DFT results

Formula  Case  Functional  Remark  Result
Si + Rb system (two neutral atoms in free space)  lowest electronic state found  scalar-relativistic r2SCAN  -  energy difference ΔE between the second-lowest and lowest electronic configurations found at a separation of 2.2 Å 0.07 eV; energy difference ΔE between the second-lowest and lowest electronic configurations found at a separation of 2.4 Å 0.65 eV
an isolated pair of neutral Ta and Au atoms  lowest electronic state found  scalar-relativistic r2SCAN  -  energy difference ΔE between the second-lowest and lowest electronic configurations found at a separation of 0.45 Å 0.01 eV; energy difference ΔE between the second-lowest and lowest electronic configurations found at a separation of 0.5 Å 0.78 eV; energy difference ΔE between the second-lowest and lowest electronic configurations found at a separation of 0.6 Å 0.42 eV; energy difference ΔE between the second-lowest and lowest electronic configurations found at a separation of 0.7 Å 0.08 eV; energy difference ΔE between the second-lowest and lowest electronic configurations found at a separation of 0.8 Å 0.22 eV; energy difference ΔE between the second-lowest and lowest electronic configurations found at a separation of 0.9 Å 0.16 eV
an isolated pair of neutral H and Rh atoms  lowest electronic state found  scalar-relativistic r2SCAN  -  energy difference ΔE between the second-lowest and lowest electronic configurations found at a separation of 0.25 Å 0.16 eV; energy difference ΔE between the second-lowest and lowest electronic configurations found at a separation of 0.3 Å 0.09 eV; energy difference ΔE between the second-lowest and lowest electronic configurations found at a separation of 0.35 Å 0.35 eV; energy difference ΔE between the second-lowest and lowest electronic configurations found at a separation of 0.4 Å 0.56 eV; energy difference ΔE between the second-lowest and lowest electronic configurations found at a separation of 0.45 Å 0.71 eV; energy difference ΔE between the second-lowest and lowest electronic configurations found at a separation of 0.5 Å 0.81 eV
Ca + Pb system (two neutral atoms in free space)  lowest electronic state found  scalar-relativistic r2SCAN  -  energy difference ΔE between the second-lowest and lowest electronic configurations found at a separation of 1.3 Å 0.67 eV; energy difference ΔE between the second-lowest and lowest electronic configurations found at a separation of 1.4 Å 0.71 eV; energy difference ΔE between the second-lowest and lowest electronic configurations found at a separation of 1.5 Å 0.64 eV; energy difference ΔE between the second-lowest and lowest electronic configurations found at a separation of 1.6 Å 0.53 eV; energy difference ΔE between the second-lowest and lowest electronic configurations found at a separation of 1.8 Å 0.27 eV; energy difference ΔE between the second-lowest and lowest electronic configurations found at a separation of 2 Å 0.14 eV
an isolated pair of neutral Li and Ru atoms  lowest electronic state found  scalar-relativistic r2SCAN  -  energy difference ΔE between the second-lowest and lowest electronic configurations found at a separation of 1.5 Å 0.16 eV; energy difference ΔE between the second-lowest and lowest electronic configurations found at a separation of 1.6 Å 0.15 eV; energy difference ΔE between the second-lowest and lowest electronic configurations found at a separation of 1.8 Å 0.24 eV; energy difference ΔE between the second-lowest and lowest electronic configurations found at a separation of 2 Å 0.27 eV
Be + Rb system (two neutral atoms in free space)  lowest electronic state found  scalar-relativistic r2SCAN  -  energy difference ΔE between the second-lowest and lowest electronic configurations found at a separation of 0.1 Å 0.77 eV; energy difference ΔE between the second-lowest and lowest electronic configurations found at a separation of 0.2 Å 0.82 eV; energy difference ΔE between the second-lowest and lowest electronic configurations found at a separation of 0.25 Å 0.73 eV; energy difference ΔE between the second-lowest and lowest electronic configurations found at a separation of 0.3 Å 0.96 eV; energy difference ΔE between the second-lowest and lowest electronic configurations found at a separation of 0.7 Å 0.70 eV; energy difference ΔE between the second-lowest and lowest electronic configurations found at a separation of 0.8 Å 0.16 eV
P + Lu system (two neutral atoms in free space)  lowest electronic state found  scalar-relativistic r2SCAN  -  energy difference ΔE between the second-lowest and lowest electronic configurations found at a separation of 0.4 Å 0.22 eV; energy difference ΔE between the second-lowest and lowest electronic configurations found at a separation of 0.45 Å 0.76 eV; energy difference ΔE between the second-lowest and lowest electronic configurations found at a separation of 0.5 Å 0.72 eV; energy difference ΔE between the second-lowest and lowest electronic configurations found at a separation of 0.6 Å 1 eV; energy difference ΔE between the second-lowest and lowest electronic configurations found at a separation of 0.7 Å 0.06 eV; energy difference ΔE between the second-lowest and lowest electronic configurations found at a separation of 0.8 Å 0.64 eV
Rb + La system (two neutral atoms in free space)  lowest electronic state found  scalar-relativistic r2SCAN  -  energy difference ΔE between the second-lowest and lowest electronic configurations found at a separation of 0.35 Å 0.55 eV; energy difference ΔE between the second-lowest and lowest electronic configurations found at a separation of 0.6 Å 0.14 eV; energy difference ΔE between the second-lowest and lowest electronic configurations found at a separation of 0.7 Å 0.36 eV; energy difference ΔE between the second-lowest and lowest electronic configurations found at a separation of 0.8 Å 0.69 eV; energy difference ΔE between the second-lowest and lowest electronic configurations found at a separation of 0.9 Å 0.07 eV; energy difference ΔE between the second-lowest and lowest electronic configurations found at a separation of 1 Å 0.34 eV
Co + Mo system (two neutral atoms in free space)  lowest electronic state found  scalar-relativistic r2SCAN  -  energy difference ΔE between the second-lowest and lowest electronic configurations found at a separation of 0.45 Å 0.15 eV; energy difference ΔE between the second-lowest and lowest electronic configurations found at a separation of 0.5 Å 0.07 eV; energy difference ΔE between the second-lowest and lowest electronic configurations found at a separation of 0.6 Å 0.02 eV; energy difference ΔE between the second-lowest and lowest electronic configurations found at a separation of 0.7 Å 0.03 eV; energy difference ΔE between the second-lowest and lowest electronic configurations found at a separation of 0.8 Å 0.19 eV; energy difference ΔE between the second-lowest and lowest electronic configurations found at a separation of 0.9 Å 0.05 eV
P + Bi system (two neutral atoms in free space)  lowest electronic state found  scalar-relativistic r2SCAN  -  energy difference ΔE between the second-lowest and lowest electronic configurations found at a separation of 0.3 Å 0.02 eV; energy difference ΔE between the second-lowest and lowest electronic configurations found at a separation of 0.35 Å 0.54 eV; energy difference ΔE between the second-lowest and lowest electronic configurations found at a separation of 0.45 Å 0.49 eV; energy difference ΔE between the second-lowest and lowest electronic configurations found at a separation of 0.5 Å 0.09 eV; energy difference ΔE between the second-lowest and lowest electronic configurations found at a separation of 0.6 Å 0.29 eV
S + Te system (two neutral atoms in free space)  lowest electronic state found  scalar-relativistic r2SCAN  the basis may hold a barely bound electron too tightly  energy difference ΔE between the second-lowest and lowest electronic configurations found at a separation of 0.4 Å 0.91 eV
free pair of neutral thallium atoms  lowest electronic state found  scalar-relativistic r2SCAN  -  energy difference ΔE between the second-lowest and lowest electronic configurations found at a separation of 2.2 Å 0.80 eV; energy difference ΔE between the second-lowest and lowest electronic configurations found at a separation of 2.4 Å 0.56 eV; energy difference ΔE between the second-lowest and lowest electronic configurations found at a separation of 2.6 Å 0.21 eV